Calculated properties

DFT-PBEsol predicts that NbRuRhCu in P4mm, #99 has a mean ρ_0 × λ over crystal directions of 14.77 10⁻¹⁶ Ω m², an ab-plane ρ × λ of 12.44 10⁻¹⁶ Ω m², a ρ_0λ along c of 23.61 10⁻¹⁶ Ω m², a Hill-averaged Poisson ratio of 0.337, a speed of sound (longitudinal, polycrystalline) of 5.840 km/s and an aggregate shear-wave velocity V_S of 2.897 km/s.
DFT-r2SCAN predicts that HfWC in P3m1, #156 has a mean ρ_0 × λ over crystal directions of 57.40 10⁻¹⁶ Ω m², an ab-plane ρ × λ of 57.99 10⁻¹⁶ Ω m², a ρ_0λ along c of 56.27 10⁻¹⁶ Ω m², a Hill-averaged Poisson ratio of 0.279, a speed of sound (longitudinal, polycrystalline) of 5.339 km/s and an aggregate shear-wave velocity V_S of 2.956 km/s.